{"formula": "covellite copper(II) sulfide", "case": "(0001) face", "xc": "RPBE", "remark": "on the Cu side of (0001), next to Cu and S, at a higher saddle than the lowest, with the bond at 1.38 Å", "DFT-RPBE transition state energy for dissociative chemisorption of O2 [eV]": 0.859}
{"formula": "Ag8Zn2Ga", "sg": "C2/m", "case": "(112) surface", "xc": "RPBE", "remark": "on (112), next to Ag and Zn, at a higher saddle than the lowest, with the bond at 1.84 Å", "DFT-RPBE transition state energy for dissociative chemisorption of O2 [eV]": -0.506}